Simulation summary

LDA run on Fe5Co3Pt2 [P4/mmm], on the lattice of Fe5Co3Ni2 (remark: doubtful) finished: magnetic moment per atom = 1.49 μ_B/atom
r²SCAN+SOC run on ZnHgTe2 [R3m], (0001) biaxial strain, ε_∥ = +2%, ε_⊥ = 0 finished: strain energy = 7.805 meV/atom, average in-plane stress (tensile positive) = 1.872 GPa